Computed values

Within r2SCAN+rVV10, the reaction [C5H7O2]* + Hf(NMe2)4 → NMe2* + [C5H7O2]Hf(NMe2)3* (Hf(NMe2)4 = tetrakis(dimethylamido)hafnium) at a full inhibitor layer of acetylacetone (enol) (bound by Hacac → C5H7O2* + ½ H2; 3.3 per nm²), less one molecule per cell, on clean (110) surface of molybdenum (1.54 nm² cell) (remark: the reference layer relaxed to a lower form) is found to have a Bader charge of the reacting Mo atom at the transition state of 0.17 e, a Bader charge of the reacting O atom at the transition state of -1.16 e, a Bader charge of the reacting Hf atom at the transition state of 2.51 e and a Bader charge of the reacting N atom at the transition state of -1.19 e.